Simulation summary

compound  case  theory  remark  result
non-crystalline Hf2Si2O5N2  reaction Hf-O + NH3 → Hf-NH2 + H-O of one molecule with one Hf-O bond, once the molecule has reacted with one 2.02 Å bond between the attacked Hf (bonded to 6 O) and the leaving O (bonded to 2 Hf, bond angle 104°), selected for its low transition state  r2SCAN+rVV10  a learned potential made the glass; other bonds change too  Bader charge of the attacked Hf 2.65 e; Bader charge of the leaving O -1.32 e; Bader charge of the molecule's N -1.41 e; Bader charge of the transferred H 0.63 e
amorphous La2Hf2O7  reaction Hf-O + HF → Hf-F + H-O of one molecule with one Hf-O bond, at one 2.03 Å bond picked for a low transition state, with the attacked Hf bonded to 6 O, and the leaving O to 1 Hf and 3 La at angles of 87°, 95° and 96° to the bond, in the product  r2SCAN+rVV10  a learned potential made the glass; other bonds change too; the molecule falls apart with no barrier; the attacked bond doesn't fully break  Bader charge of the attacked Hf 2.62 e; Bader charge of the leaving O -1.32 e; Bader charge of the molecule's F -0.82 e; Bader charge of the transferred H 0.59 e
non-crystalline HfAl2O5  reaction Hf-O + H2 → Hf-H + H-O of one molecule with one Hf-O bond, at one 2.07 Å bond picked for a low product, with the attacked Hf bonded to 7 O, and the leaving O to 2 Al and 1 Hf at angles of 103° and 104° to the bond, at the transition state  r2SCAN+rVV10  a learned potential made the glass; the attacked bond doesn't fully break; a higher saddle may lie on the way  Bader charge of the attacked Hf 2.50 e; Bader charge of the leaving O -1.48 e; Bader charge of the molecule's attacking H -0.51 e; Bader charge of the transferred H 0.62 e